Simulation summary

IrAl2 in P-62m
functional: MACE-MPA-0 (machine-learned potential)
formation enthalpy: -0.78 eV atom⁻¹

YScCS in P-3m1, #164
functional: DFT (PBEsol)
formation enthalpy: -1.34 eV atom⁻¹

SiGe4 in R3m, #160
functional: AM05
remark: doubtful: it includes the strain energy of another functional's geometry
formation enthalpy: 0.02 eV atom⁻¹

La4Sc2O9 in P-3m1, #164
functional: DFT-LDA
remark: doubtful: it includes the strain energy of another functional's geometry
formation enthalpy: -3.71 eV atom⁻¹

PtAu3 in P4/mmm, #123
functional: DFT (PBEsol)
formation enthalpy: 0.03 eV atom⁻¹

YAuAl2 in Cmcm
functional: DFT (r2SCAN)
formation enthalpy: -0.74 eV atom⁻¹

Rb2PdAs2 in Cmcm, #63
functional: MACE-MPA-0 (machine-learned potential)
formation enthalpy: -0.51 eV atom⁻¹

RbCsAg3AuSb2 in Cm, #8
functional: r2SCAN+SOC
formation enthalpy: -0.22 eV atom⁻¹